TaNbC2 (I41/amd), (101) surface, 4.0 Å film
functional: optB88-vdW
workfunction: 3.65 eV

Hf2VS3Se3 (Cm), sheet, 1 layer
functional: HSE12s
remark: doubtful: this k-mesh is coarse for a metal
workfunction: 6.73 eV

Pd8SbSe2 (C2/m), (110) facet, film 7.7 angstroms in thickness
functional: PBEsol
workfunction: 4.71 eV

Ca3Mg2Ag (P4/mmm), (110) facet, film 5.2 angstroms in thickness
functional: MGGAC
remark: doubtful
workfunction: 2.71 eV

ZrIn3 (I4/mmm), (100) facet, film 10.6 angstroms in thickness
functional: LDA
workfunction: 4.42 eV

Ga (Cmcm), (010) facet, film 12.0 angstroms in thickness
functional: PBEsol
workfunction: 4.38 eV
expt.: Ga (Cmce): work function 4.2 eV (metallic)

YZrBi (I4/mmm), (100) facet, film 6.4 angstroms in thickness
functional: PBEsol
workfunction: 3.51 eV

Sr2Ir2CuSi3 (Amm2), (010) facet, film 4.2 angstroms in thickness
functional: LDA
workfunction: 2.63 eV

RbSb2 (C2/m), (110) facet, film 15.9 angstroms in thickness
functional: mBEEF
workfunction: 4.08 eV

Ti2CoGa (P4/mmm), (110) facet, film 5.9 angstroms in thickness
functional: PBEsol
workfunction: 4.17 eV

Ti2Co2NiSi4 (P-3m1), (11-20) facet, film 3.8 angstroms in thickness
functional: PBEsol
workfunction: 4.22 eV

MgFe6Ge4 (R-3m), (10-11) facet, film 8.4 angstroms in thickness
functional: r2SCAN
remark: doubtful
workfunction: 3.79 eV

Zr4Ru (I4/m), (101) facet, film 12.1 angstroms in thickness
functional: HSE06
workfunction: 3.14 eV

Zr3RhNi2Ga3 (P-62m), (10-10) facet, film 6.0 angstroms in thickness
functional: HISS
workfunction: 3.99 eV

Ru4CuAl5, thin (110)-oriented layer, t_film ≈ 9 Å, surface ∥ parent {310}_cubic, outermost Ru → Ir
functional: r2SCAN
workfunction: 4.50 eV

CaTaN2 (R-3m), (11-20) surface, 9.4 Å film
functional: LDA
workfunction: 2.17 eV